Tl3BSe3 (P21/m), interstitial Se, in the growth that favours it most
functional: r2SCAN+rVV10 with HSE06 band edges
energy of formation for net charge +2 with the electron chemical potential at the VBM: 1.17 eV
energy of formation for net charge +1 with the electron chemical potential at the VBM: 0.89 eV
energy of formation for net charge 0 with the electron chemical potential at the VBM: 0.67 eV
energy of formation for net charge -1 with the electron chemical potential at the VBM: 1.90 eV
energy of formation for net charge -2 with the electron chemical potential at the VBM: 2.46 eV

15R-ZnS (#160), interstitial zinc (Znᵢ), under the most favorable growth conditions for the defect
functional: r2SCAN with HSE06 band edges
energy of formation for net charge +2 with the electron chemical potential at the VBM: -1.22 eV
energy of formation for net charge +1 with the electron chemical potential at the VBM: 1.04 eV
energy of formation for net charge 0 with the electron chemical potential at the VBM: 3.40 eV
energy of formation for net charge -1 with the electron chemical potential at the VBM: 7.42 eV
energy of formation for net charge -2 with the electron chemical potential at the VBM: 10.80 eV